Computed values

HSE06-D3(BJ)//r²SCAN+rVV10 with a CCSD(T) cluster correction predicts that the etch step (*O)3SiF + HF(g) + NH3(g) → (*O)2SiF2 + *OH + NH3(g) (HF breaking the Si-O back bond, with NH3 as the proton's relay) on amorphous SiO2 with 4.1 F per nm² (at the Si that starts bonded to F at 1.56, O at 1.61, O at 1.62 and O at 1.64 Å, whose 1.64 Å bond breaks, 1.45 nm² cell) (remark: r2SCAN+rVV10 missed its lab check on barriers; one patch of a glass that a learned potential made; one site of one small amorphous model; the surface is metastable, as it has a lower form) has an activation barrier (from the adsorbed state) of 0.43 eV, a transition-state energy (relative to the separated reactants) of -0.65 eV, a reverse barrier (from the adsorbed products) of 1.27 eV and an overall barrier (largest rise from any state to a later one, desorption included) of 0.75 eV.
BEEF-vdW on rev-vdW-DF2 geometries predicts that an ordered monolayer of the aminosilane C10H16F9NSi (O-H* + R-SiMe2(NMe2) → O-SiMe2R* + HNMe2, R = 1H,1H,2H,2H-perfluorohexyl) on β-Si3N4(0001) surface bearing 6.0 OH and 6.0 NH per square nanometer (molecular coverage 2 nm⁻², 1 per periodic cell) (remark: this kind of calculation missed its lab check; such changes were mostly too negative) has a change in work function on coating (the step in the vacuum level, with no band bending) of -0.37 eV.